* Al_Ga with an additional F near the a-SiO2/a-InGaZnO4 interface, model 2, depth in a-InGaZnO4 = 6.4 Å, relative to interface 1: HISS (remark: one site in one model; the passivant doesn't stay bonded at the defect; includes a wider rearrangement of the stack; involves a charge at which the stack's own anions bond to each other; the same calculation in HSE06 missed its lab check) transition level above valence band of amorphous InGaZnO4 (+2/-1) 1.86 eV
* near-interfacial O_i defect in an a-Al2O3/a-InGaZnO4 stack, 0.5 Å into amorphous InGaZnO4 from interface 2, bonded to 1 O + 1 Zn at charge +2 and to 1 Al + 2 In + 1 Zn at charge -2: HSE (remark: one site in one model; the glass itself may hold the carrier; not converged with the cell's size; this method missed its lab check) transition level above valence band of amorphous InGaZnO4 (+2/+1) 0.65 eV, transition level below conduction band of amorphous InGaZnO4 (+2/+1) 1.97 eV, transition level above valence band of amorphous Al2O3 (+2/+1) 0.53 eV, transition level below conduction band of amorphous Al2O3 (+2/+1) 4.91 eV